DFT results

Compound & System & Method & Remark & Change in the cell's outward dipole (with the products adsorbed, from the surface before the step) [e Å] \\
\hline
amorphous Si3N4 with 4.3 NH2 and 4.3 NH per nm² & etch step (*N)3Si(OH) + H2O(g) → (*N)2Si(OH)2 + *NH (H2O breaking the Si-N back bond), at the Si that starts bonded to O at 1.65, N at 1.73, N at 1.78 and N at 1.79 Å, whose 1.79 Å bond breaks, 1.16 nm² cell & r2SCAN+rVV10 & its edge-sharing tetrahedra may be unusually reactive; one patch of a glass that a learned potential made; one site of one small amorphous model; the surface is metastable, as it has a lower form & 0.01 \\